Simulation summary

At the CHGNet 0.3.0 (machine-learned potential) level, the (101) surface of SrCo2As2 [I4/mmm] (11.3 Å film) shows a surface energy of 0.70 J/m². At the WC level, the (11-20) surface of CsKBr2 [R-3m] (7.4 Å film) (remark: doubtful: it includes the strain energy of another functional's geometry) shows a surface energy of 0.19 J/m². At the PET-OMat-S (machine-learned potential) level, the SrHfRu2Ge2(100) surface [Pmn2_1, no. 31] (6.6 Å thick film) shows a surface energy of 1.07 J/m². At the PET-MAD-S 1.6+D3(BJ) (machine-learned potential) level, the InGa2As2Sb(11-20) surface [P3m1, no. 156] (6.4 Å thick film) shows a surface energy of 0.64 J/m². According to MACE-MPA-0 (machine-learned potential), the ZrWC2(11-20) surface [P-6m2, no. 187] (7.6 Å thick film) has a surface energy of 2.53 J/m². According to r2SCAN+rVV10, the MnP-type nickel monosilicide(100) surface (10.2 Å thick film) (remark: doubtful: it includes the strain energy of another functional's geometry) has a surface energy of 2.60 J/m². At the DFT (LDA) level, the ordered PbS0.5Se0.5(110) surface [P4mm, no. 99] (15.3 Å thick film) (remark: doubtful: it includes the strain energy of another functional's geometry) shows a surface energy of 0.31 J/m². According to DFT (PBE), the (110) surface of B2 PdAl [Pm-3m] (10.9 Å film) has a surface energy of 1.17 J/m². According to LAK, the BaSeS3(100) surface [P2_1/m, no. 11] (16.3 Å thick film) (remark: doubtful: it includes the strain energy of another functional's geometry) has a surface energy of 0.36 J/m². According to optB88-vdW, the (110) surface of HgTe [F-43m] (9.4 Å film) (remark: doubtful: it includes the strain energy of another functional's geometry) has a surface energy of 0.28 J/m². At the DFT (PBE) level, the (110) surface of C11b Cr2Al [I4/mmm] (8.4 Å film) (remark: doubtful) shows a surface energy of 2.30 J/m². At the PET-OMat-S (machine-learned potential) level, the orthorhombic dicobalt phosphide(001) surface (9.8 Å thick film) shows a surface energy of 1.82 J/m². According to DFT (r2SCAN), the TiPtCuAl3(010) surface [Amm2, no. 38] (3.7 Å thick film) (remark: doubtful: it includes the strain energy of another functional's geometry) has a surface energy of 1.77 J/m². At the rev-vdW-DF2 level, the Sr2PdO3(001) surface [Immm, no. 71] (6.4 Å thick film) shows a surface energy of 0.83 J/m². According to DFT (PBEsol), the (101) surface of stishovite (SiO2) [P42/mnm] (6.8 Å film) has a surface energy of 2.11 J/m². As measured, SiO2 (amorphous) has a mean surface energy of 0.259 J/m² (296 K, heat of solution). At the DFT (PBEsol) level, the IrCoGeSi(100) surface [P2_1, no. 4] (9.4 Å thick film) (remark: doubtful: it includes the strain energy of another functional's geometry) shows a surface energy of 1.51 J/m². According to revPBE+D3(BJ), the calcium magnesium silicide(010) surface [Pnma, no. 62] (8.8 Å thick film) (remark: doubtful: it includes the strain energy of another functional's geometry) has a surface energy of 1.42 J/m². At the revPBE level, the (110) surface of W6Mo [C2/m] (4.3 Å film) (remark: doubtful: it includes the strain energy of another functional's geometry) shows a surface energy of 3.39 J/m². According to DFT (PBE), the thallium pyrovanadate(10-10) surface [P-3m1, no. 164] (10.5 Å thick film) has a surface energy of 0.16 J/m². According to DFT (PBEsol), the (11-20) surface of Ga2Al3PSb4 [R3m] (4.2 Å film) has a surface energy of 0.50 J/m². At the RPBE level, the CuPt-type In0.5Ga0.5As(11-20) surface (8.3 Å thick film) (remark: doubtful: it includes the strain energy of another functional's geometry) shows a surface energy of 0.35 J/m². According to PET-MAD-S 1.6 (machine-learned potential), the zinc-blende boron phosphide(110) surface [F-43m, no. 216] (8.0 Å thick film) has a surface energy of 2.14 J/m². According to DFT (PBEsol), the Co2ZrSi2(100) surface [I4/mmm, no. 139] (5.6 Å thick film) has a surface energy of 2.87 J/m². According to RPBE+D3, the In3P2Sb(010) surface [Imm2, no. 44] (19.4 Å thick film) (remark: doubtful: it includes the strain energy of another functional's geometry) has a surface energy of 0.72 J/m².